When an O atom (bonded to 1 In, 1 Ga and 1 Zn; 3.03 Å from the defect) at an O vacancy holding two H (charge 0; as two H on metals; the missing O was bonded to 2 Ga and 1 Zn; nearest metals Zn at 1.9 Å, Ga at 1.9 Å, Ga at 2.1 Å, Ga at 3.0 Å and Ga at 3.1 Å) in amorphous oxide with a metal composition of In:Ga:Zn = 1:1:4 is calculated with DFT (r2SCAN) (remark: such values missed their lab check; a learned potential made the glass; includes a lasting rearrangement of the glass), the quadrupole coupling C_Q of ¹⁷O is 5.64 MHz and the field-gradient asymmetry η is 0.13.
We ran DFT (r2SCAN) on an O atom (bonded to 2 In and 1 Ga; 3.52 Å from the defect) at interstitial H (charge -1; as a hydroxyl; nearest metals In at 2.4 Å, In at 2.7 Å, In at 2.7 Å, In at 2.8 Å and In at 3.0 Å) in amorphous In-Ga oxide (In:Ga = 1:2) (remark: such values missed their lab check; a learned potential made the glass; it may ionize in a larger cell; metals trap two of the electrons, and in HSE06 such forms are almost never as stable as charge +1; includes a lasting rearrangement of the glass) and found that its quadrupole coupling C_Q of ¹⁷O is 4.92 MHz and its field-gradient asymmetry η is 0.70.
When an O atom (bonded to 2 In and 1 Ga at 1.82 to 2.13 Å) in amorphous oxide with a metal composition of In:Ga:Zn = 3:1:1 (no defects, quench #3) is calculated with HSE06 on r²SCAN geometries (remark: such values missed their lab check; a learned potential made the glass), the quadrupole coupling C_Q of ¹⁷O is 4.44 MHz.
We ran DFT (r2SCAN) on an O atom (bonded to 1 In and 2 Zn; 2.58 Å from the defect) at interstitial H (charge -1; as H on metal; nearest metals Ga at 1.6 Å, Zn at 2.0 Å, Zn at 2.4 Å, Ga at 3.1 Å and Zn at 3.1 Å) in amorphous InGaZnO₄ quenched at 3 K/ps (remark: such values missed their lab check; a learned potential made the glass; usually not the lowest form at this charge) and found that its quadrupole coupling C_Q of ¹⁷O is 2.87 MHz and its field-gradient asymmetry η is 0.38.